Bi<sub>2</sub>Te<sub>3</sub>, S<sub>Te</sub> (6-fold site) in a sheet, sublattice concentration 1/21; optB86b-vdW; computed width of the largest electronic gap close to E<sub>F</sub>: 0.879 eV; computed electronic gap between occupied and empty levels: 0.879 eV
CdSnS2 [P4/mmm], (110) surface, 8.4 Å film; PBE+D3(BJ); average DOS within approximately ±0.2 eV of the Fermi level: 0.102 states/eV per atom
KRbSn<sub>2</sub>O<sub>3</sub> [R-3m], neutral V<sub>O</sub>, relative to the pure elements, supercell of 28 atoms; PBEsol; defect formation energy: 3.99 eV
δ-Ni<sub>2</sub>Al<sub>3</sub>(0001), 9.8 Å slab; LDA; surface energy: 1.91 J m-2
LiH [Fm-3m], neutral Li vacancy, 54-atom cell; LDA (remark: doubtful); total spin moment m<sub>s</sub> of the cell: 0.001 μ_B; largest local magnetic moment (spin contribution): 0.000 μ_B
ZnSnPAs [R3m], neutral Zn<sub>P</sub>, relative to the pure elements, supercell of 28 atoms; PBE; defect formation energy: 0.75 eV
Zr<sub>2</sub>O<sub>2</sub>STe(100) [P2<sub>1</sub>], 5.8 Å slab; HSE06@PBE; E<sub>vac</sub> − E<sub>CBM</sub>: 3.47 eV
CoNiGeSi [P21], (100) surface, 9.0 Å film; r2SCAN; computed energy band gap: 0.00 eV
Si7C [P-43m], neutral C-on-Si antisite (next to 1 C), 32-atom cell, Si-rich; LDA (remark: doubtful: it includes the strain energy of another functional's geometry); defect formation energy: 0.93 eV
MgGeN<sub>2</sub>(11-20) [P3m1], 16.0 Å slab; vdW-DF-C09; ionization energy: 4.45 eV
Li3PSe2S2 [Fmm2]; SevenNet-0+D3(BJ) (machine-learned potential); formation enthalpy: -0.89 eV atom⁻¹
Fe<sub>3</sub>Ni<sub>2</sub>, (110)-cut slab, parent-cubic {321} orientation, with a thickness of about 8 Å; PBE; work function φ: 4.37 eV
InAl<sub>2</sub>P<sub>2</sub>As [P3m1]; PBEsol; computed lowest direct bandgap: 1.602 eV
Si<sub>3</sub>CGe<sub>2</sub> [I-4m2], neutral C<sub>Ge</sub>, relative to the pure elements, supercell of 30 atoms; PBE (remark: doubtful: it includes the strain energy of another functional's geometry); defect formation energy: -0.75 eV
PtNiGeSi [Pm], Zn substituting for Pt (next to 2 Ge, 2 Ni, 2 Pt and 4 Si), 1 in 8; r2SCAN; average DOS within approximately ±0.4 eV of the Fermi level: 0.336 states/eV per atom
Ge<sub>2</sub>PbSiN<sub>4</sub>O<sub>2</sub> [P1]; PBEsol; electron band mass: 0.43 m0
Zr<sub>3</sub>CN<sub>2</sub>(010) [Immm], 6.9 Å slab; LDA; average DOS within approximately ±0.2 eV of the Fermi level: 0.296 states/eV per atom
LaAgZnAs<sub>2</sub> [P3m1], Au<sub>Ag</sub>, sublattice concentration 1/6; BLYP+D3 (remark: doubtful: it includes the strain energy of another functional's geometry); substitution energy E<sub>sub</sub>: 0.30 eV
Z phase (NbCrN), (100)-oriented surface, 4.5 Å slab; RPBE (remark: doubtful); average DOS within approximately ±0.2 eV of the Fermi level: 0.867 states/eV per atom
MnNbAs<sub>2</sub>(11-20) [P-3m1], 6.8 Å slab; PW91; average DOS within approximately ±0.2 eV of the Fermi level: 0.912 states/eV per atom; spin polarization near the Fermi level: -26.75 %; largest local magnetic moment (spin contribution): 3.353 μ_B
Ga<sub>3</sub>AlN<sub>3</sub>As [P3m1], neutral Ga<sub>As</sub>, relative to the pure elements, supercell of 32 atoms; WC (remark: doubtful: it includes the strain energy of another functional's geometry); defect formation energy: -0.38 eV
Bi<sub>2</sub>O<sub>2</sub>Se(101) [I4/mmm], 7.5 Å slab; MACE-MPA-0 (machine-learned potential); surface energy: 0.35 J m-2
NbVO5 [Cm], (010) surface, 7.4 Å film; RPBE (remark: doubtful: it includes the strain energy of another functional's geometry); surface energy: 0.27 J m-2
InGa<sub>5</sub>Te<sub>6</sub> [Cm], isolated sheet, 2-layer; HSE06; E<sub>vac</sub> − E<sub>CBM</sub>: 3.45 eV
ZrSeS<sub>2</sub>, zirconium-site vanadium (next to 4 S and 4 Se) in a sheet, sublattice concentration 1/8; r2SCAN; total spin moment m<sub>s</sub> of the cell: 1 μ_B; largest local magnetic moment (spin contribution): 1.334 μ_B
PaSO [F-43m], As substituting for S, 1 in 8; r2SCAN; average DOS within approximately ±0.4 eV of the Fermi level: 1.400 states/eV per atom
PdPtGeSi(100) [Pmn2<sub>1</sub>], 5.4 Å slab; PET-OMat-S (machine-learned potential); surface energy: 1.14 J m-2
Al<sub>5</sub>GaN<sub>6</sub> [P31m]; PBEsol; bulk elastic modulus: 200 GPa
NiSi<sub>2</sub> [I4/mcm], neutral C<sub>i</sub>, (001)-oriented, in-plane biaxial strain of +0.8%, supercell size 24 atoms; PBE; average DOS within approximately ±0.4 eV of the Fermi level: 0.311 states/eV per atom
ordered Cd<sub>0.125</sub>Hg<sub>0.375</sub>Zn<sub>0.5</sub>Se [R3m]; PBE; maximum phonon frequency at Γ (simulation cell): 195.5 cm^-1; ΔH<sub>mix</sub> relative to CdZnSe<sub>2</sub> (R3m) and HgZnSe<sub>2</sub> (R3m): 0.558 meV atom⁻¹
ordered Hf<sub>0.5</sub>Zr<sub>0.5</sub>Cl<sub>4</sub> [P2]; GLLB-SC (remark: doubtful); harmonic mean of the directional hole effective masses: 2.082 m0
ordered Sc<sub>0.5</sub>In<sub>0.5</sub>N [C2/m]; LDA (remark: doubtful); harmonic mean of the directional hole effective masses: 0.584 m0